{"compound": "IrCoGeSi", "space_group": "P2₁, #4", "system": "+2% strain applied along the [001] axis", "method": "DFT (LDA)", "calculated band gap [eV]": 0.00}
{"compound": "HfSSe", "system": "atomically thin sheet", "method": "DFT (LDA)", "calculated band gap [eV]": 0.69}